First-principles data

formula	case	functional	smallest eigenvalue of the on-site force-constant matrix of Fe [eV/Å²]	Fe self-force constant in the principal direction of intermediate stiffness [eV/Å²]	on-site force constant of Fe along the stiffest direction [eV/Å²]
3C-silicon carbide	Fe(C), charge state +1, 1 unpaired electron, off-center Fe, resembling a vacancy-interstitial pair	r²SCAN	9.7	21.3	28.4